Calculated properties

When one lithium atom on an unsupported, defect-free monolayer of 1T-ZrS₂ (at the transition state for crossing the sheet) is calculated with r2SCAN+rVV10 (remark: the spin state depends on the k-mesh), the m_Hirshfeld(Li) is 0.00 μB and the total magnetic moment is 1 μB.
When Li adatom on freestanding pristine 1H-MoS₂ monolayer, biaxially stretched by 4% (at its final position after adsorption) is calculated with r2SCAN+rVV10 (remark: the spin state depends on the k-mesh), the m_Hirshfeld(Li) is 0.00 μB and the total magnetic moment is 1 μB.